Computed values

Ru2ZnGe (space group P4/mmm)
functional: SevenNet-l3i5 (machine-learned potential)
c11: 227.8 GPa
c12: 141.0 GPa
c13: 154.1 GPa
c33: 274.8 GPa
c44: -0.34 GPa